Computed values

Cr₃Ga₄Zn₂Te₁₂ [C2/m, No. 12] | r²SCAN+rVV10 (remark: the magnetic order is undecided) | largest atomic magnetic moment: 3.37 μB | magnetisation μ0M: 0.19 T | magnitude of the spin polarisation P at the Fermi energy: 100 % | E(lowest non-FM order) − E(FM): 1 meV per magnetic atom